Crystal	Symmetry	System	Method	Remark	Isotropic ¹⁷⁷Hf hyperfine coupling a [MHz]	Axial ¹⁷⁷Hf hyperfine coupling b (A∥ = a + 2b) [MHz]
monoclinic hafnium oxide	P2_1/c	Sc_{Hf}-F_{O}, charge -1, spin 1/2, on the O site with 3 Hf at a mean 2.08 Å, about C1 symmetry, nucleus: Hf with 7 O at 2.05 to 2.24 Å, 3.39 Å from the atom with the most spin	r²SCAN on HSE06 geometries	hardly checked against measurements for such a metal; the orbital term is left out, and may be large; the isotropic part lacks core polarization	14.5	-0.98
HZO	Pc	F_{O}-Al_{Zr}, polar orthorhombic phase, Hf and Zr in alternate (001) planes, charge -1, spin 1/2, on the O site with 1 Hf and 2 Zr at a mean 2.11 Å, about C1 symmetry, nucleus: Hf with 7 O at 2.05 to 2.25 Å, 3.44 Å from the atom with the most spin	r²SCAN on HSE06 geometries	hardly checked against measurements for such a metal; the isotropic part lacks core polarization	28.0	-0.76